First-principles data

PET-OMat-S (machine-learned potential) gives HfCrNi6 (space group Pmm2) an incompressibility of 182 GPa. r2SCAN predicts that In$_2$CuSbSe$_2$ (space group I$\bar{4}$m2, No. 119) (on the lattice of CuIn2AsSe2) has an incompressibility of 76 GPa. PBEsol gives Na$_3$NO$_3$Se (space group R3c, No. 161) (on the lattice of Ag3NO3Se) an incompressibility of 34 GPa. HSE06 gives NiIr$_2$ (space group Cmcm, No. 63) an incompressibility of 335 GPa. PBEsol predicts that IrPTe (space group P2$_1$/c, No. 14) has an incompressibility of 161 GPa. PBEsol gives AlCoRuNb (space group Pmmm, No. 47) an incompressibility of 219 GPa. PBEsol gives CsCl-type HgCa (space group Pm$\bar{3}$m, No. 221) an incompressibility of 43 GPa. MACE-MPA-0 (machine-learned potential) predicts that SnPtCd (space group F$\bar{4}$3m, No. 216) (on the lattice of MgPtSn) has an incompressibility of 103 GPa. HSE06 gives Pb$_3$NiBa (space group I4mm, No. 107) an incompressibility of 51 GPa. PET-OMAD-S (machine-learned potential) gives Pb$_7$SSe$_5$Te (space group R3m, No. 160) an incompressibility of 48 GPa. PET-OMAD-S (machine-learned potential) gives ordered Ga$_{0.125}$Al$_{0.875}$P$_{0.25}$As$_{0.75}$ (space group Pm, No. 6) an incompressibility of 70 GPa. GFN1-xTB (tight binding) gives W$_7$Ta (space group Immm, No. 71) an incompressibility of 316 GPa. PET-OMat-S (machine-learned potential) gives GaInNAs (space group Cm, No. 8) an incompressibility of 80 GPa. PBEsol predicts that Al$_2$AgTe$_4$ (space group P$\bar{4}$2m, No. 111) has an incompressibility of 33 GPa. PET-OMAD-S (machine-learned potential) predicts that Pb2SiGe2 (space group Cm) has an incompressibility of 45 GPa. PET-OMat-S (machine-learned potential) gives Al$_3$Cu$_2$CoNbScLi (space group Pm, No. 6) an incompressibility of 100 GPa. PET-OMat-S (machine-learned potential) gives RuW$_5$Al$_6$ (space group Immm, No. 71) an incompressibility of 180 GPa. PET-OMAD-S (machine-learned potential) gives ordered ZnSiSb$_{0.5}$P$_{0.5}$As (space group C2, No. 5) an incompressibility of 70 GPa. r2SCAN predicts that InWBa$_2$O$_6$ (space group Fm$\bar{3}$m, No. 225) has an incompressibility of 162 GPa. LDA gives SrB$_2$O$_3$F$_2$ (space group P31m, No. 157) an incompressibility of 111 GPa. PET-OMAD-S+D3(BJ) (machine-learned potential) gives Zn$_4$SbP$_3$Br$_4$ (space group Cm, No. 8) an incompressibility of 32 GPa. SevenNet-l3i5+D3(BJ) (machine-learned potential) gives Na$_2$BaGeSSe$_3$ (space group P1, No. 1) an incompressibility of 26 GPa. rVV10 gives VS2H (space group R3m) (on the lattice of NbS2H) an incompressibility of 27 GPa. PET-MAD-S 1.6 (machine-learned potential) predicts that ordered Cd$_{0.5}$Hg$_{0.5}$S$_{0.25}$Se$_{0.75}$ (space group P3m1, No. 156) has an incompressibility of 49 GPa. MACE-MPA-0 (machine-learned potential) gives WAs (space group P4/nmm, No. 129) (on the lattice of WSi) an incompressibility of 468 GPa. MACE-MPA-0 (machine-learned potential) gives Ti2Ni12Si7 (space group P-3) an incompressibility of 157 GPa. CHGNet 0.3.0 (machine-learned potential) gives Ni$_7$LaO$_{12}$ (space group Im$\bar{3}$, No. 204) an incompressibility of 145 GPa. PBEsol predicts that ZrTi2Nb6 (space group C2/m) has an incompressibility of 150 GPa. PET-OMat-S (machine-learned potential) gives Cr4Mo3 (space group C2/m) an incompressibility of 228 GPa. BEEF-vdW gives ordered In$_{0.5}$Al$_{0.5}$P$_{0.5}$Sb$_{0.5}$ (space group P3m1, No. 156) (on the lattice of InGaPSb) an incompressibility of 50 GPa. HSE06 gives SbNO (space group Cc) an incompressibility of 20 GPa. PBEsol gives AuNi$_2$ (space group P$\bar{3}$m1, No. 164) (on the lattice of Rh2Au) an incompressibility of 85 GPa.